Task: estimate the DFT (r2SCAN) result for NbAg (Pmma) (at the lattice parameters of MoAg).
Answer: density of states within about 0.2 eV of the Fermi level 0.531 states/eV per atom and mean Fermi velocity 5.076 10⁵ m/s